cubic Ti2PbSrO6 (Fm-3m) by r2SCAN → mean atomic volume 12 Å³ per atom
orthorhombic ZnCl2, (100) surface, slab thickness = 9.6 Å by PBEsol → conduction band minimum below the vacuum level 3.9 eV